r²SCAN run on wurtzite GaN (P63mc), Be on Ga's site next to a vacancy of Ga, in its lowest form at each charge (remark: not checked against measurements) finished: relaxation volume (charge -2, Fermi level at the valence band top) = -4.2 Å³, relaxation volume (charge -2, Fermi level at the conduction band bottom) = -15.6 Å³, slope of the formation energy with tensile biaxial strain in the (001) plane (charge -2, Fermi level at the valence band top) = 138 meV/%, slope of the formation energy with tensile strain under uniaxial stress along [100] (charge -2, Fermi level at the valence band top, minimum over orientations) = 27 meV/%, slope of the formation energy with tensile strain under uniaxial stress along [100] (charge -2, Fermi level at the valence band top, maximum over orientations) = 59 meV/%
B2GP-PLYP-D3(BJ)//ωB97X-D3(BJ) run on the gas-phase dissociative ionization e⁻ + P(NH2)(NHtBu)2 → P(NH2)(NHtBu) + NHtBu⁺ (rearranged) + 2 e⁻ (remark: not checked against measurements) finished: thermochemical threshold energy at 0 K = 8.11 eV